First-principles data

Cu1 F1 Nb1 O3 [P-1, triclinic], share: 20 | PBE0 with 20% exact exchange | band gap by PBE0 with 20% exact exchange 4.02 eV